First-principles data

Crystal	Space group	Case	Theory	Remark	Result
hexagonal BaCl2	-	under uniaxial strain of -1% in the [0001] direction	CHGNet 0.3.0 (machine-learned potential)	-	energy relative to the unstrained cell 0.200 meV/atom; uniaxial stress, positive in tension -0.214 GPa
NbAlCd2S6	No. 146	+1.5% biaxial strain in (11-20), no Poisson relaxation	PBE	-	electron effective mass 0.33 m_e
NbHfC2	No. 123	-	RPBE	-	elastic constant C13 117.4 GPa; elastic constant C33 558.4 GPa; elastic constant C44 176.2 GPa; Poisson's ratio (Hill average) 0.206; longitudinal speed of sound in a polycrystal 7.136 km/s; transverse speed of sound in a polycrystal 4.344 km/s
Pd3TiSi3Ge	No. 6	-	PBE	-	density of states within about 0.2 eV of the Fermi level 0.517 states/eV per atom
Cd2HgS3	I-4m2	-	PBEsol	-	calculated smallest direct gap 0.438 eV
SrB6	No. 221	cell parameters taken from LaB6	PBEsol	doubtful: differences from other cells or methods may come from unequal k-meshes, smearings or other settings; without LO-TO splitting	highest zone-center phonon 1281 cm-1
Mo2W2S3Se5	No. 8	+2% biaxial strain in (100), no Poisson relaxation	PBE+D3(BJ)	-	calculated smallest direct gap 1.225 eV
Cu2SrN2	No. 10	+1.5% biaxial strain in (010), no Poisson relaxation	PBEsol	-	density of states within about 0.2 eV of the Fermi level 0.691 states/eV per atom; energy relative to the unstrained cell 3.744 meV/atom; mean in-plane stress, positive in tension 3.001 GPa
Ta10Ge3Si3	Fmm2	-	PBE	-	longest distance from Ta to its first shell of neighbours 3.430 Å
Al8Ni4Co3Rh	No. 123	-	LDA	-	formation energy -0.7 eV/atom
Sc2AlLaO6	No. 156	-	PBE	-	electron effective mass 1.97 m_e
V5Sr5Si6	No. 8	-	r²SCAN	doubtful: it includes the strain energy of another functional's geometry	formation energy -0.1 eV/atom
Al2BeP2S	No. 187	-	r²SCAN	-	electron effective mass 0.36 m_e
ZrHfNbN3	Imm2	-	PBEsol	-	volume 11 Å³/atom
ZrHfS4	No. 125	-	MS2	doubtful	hole mass (harmonic mean over directions) 0.359 m_e
GaSc2N3	No. 164	-	PBE	without LO-TO splitting	highest zone-center phonon 632 cm-1
SnBiAu2	No. 187	-	WC	-	density of states within about 0.2 eV of the Fermi level 0.451 states/eV per atom
In3Al5P2N2Sb4	No. 8	-	PBEsol	-	formation energy -0.1 eV/atom
TiVSi	No. 216	-	PBEsol	-	formation energy 0.4 eV/atom
In2SeS	No. 187	under uniaxial strain of -1.5% in the [11-20] direction	GW (G₀W₀@PBEsol)	-	calculated band gap 1.2 eV
GeSc2Se2Te2	No. 44	under uniaxial strain of -1.2% in the [001] direction	PET-OMAD-S (machine-learned potential)	-	energy relative to the unstrained cell 1.566 meV/atom; uniaxial stress, positive in tension -1.652 GPa
SnGe6SeTe6	No. 8	-	r²SCAN	-	calculated smallest direct gap 0.517 eV
Si5Ge3	No. 215	-	PW91	-	calculated band gap 0.5 eV
SSeI4	No. 65	under an applied pressure of 1 GPa	PBE0@PBE	-	calculated band gap 1.9 eV
Ga2In5P4As3	No. 160	under biaxial strain of +2% in the (11-20) plane	PBE	-	volume 27 Å³/atom
NbTaZr2Si4	No. 10	-	LDA	-	density of states within about 0.2 eV of the Fermi level 0.601 states/eV per atom
SiGe5	I-4m2	-	PET-OMAD-S (machine-learned potential)	without LO-TO splitting	highest zone-center phonon 382 cm-1
ZnCu6Ge	No. 187	+1.6% biaxial strain in (0001), no Poisson relaxation	LDA	-	calculated band gap 0.0 eV
W2Sn2Se5Te3	No. 156	-	r²SCAN	-	density of states within about 0.4 eV of the Fermi level 0.271 states/eV per atom
NbVAg2O6	No. 146	cell parameters taken from Ag2TaNbO6	optB88-vdW	doubtful	electron effective mass 1.79 m_e
BaCaTi2O6	P4/mmm	at 8 GPa	PBEsol	-	volume 12 Å³/atom
Cu2Sc	No. 139	under an applied pressure of 15 GPa	PBEsol	-	calculated band gap 0.0 eV